- HfMoO$_4$ [#65], (100) surface plane, 10.0 Å slab: PBEsol+DMFT largest paramagnetic-state d-shell local moment at long times 2.223 μ_B, max. d-shell μ$_{inst}$ 2.540 μ_B
- NiCr$_2$S$_4$ [#227]: PBEsol+DMFT largest paramagnetic-state d-shell local moment at long times 2.714 μ_B, max. d-shell μ$_{inst}$ 3.062 μ_B
- Co3Pd2 [P-6m2], Ir substituting for Co (site 2 of 4), 16.7% Ir: PBEsol+DMFT largest paramagnetic-state d-shell local moment at long times 1.234 μ_B, max. d-shell μ$_{inst}$ 1.764 μ_B
- B3 BeS, Rh substitutional on Be, on 1 of 27 sublattice sites: PBEsol+DMFT largest paramagnetic-state d-shell local moment at long times 2.104 μ_B, max. d-shell μ$_{inst}$ 2.251 μ_B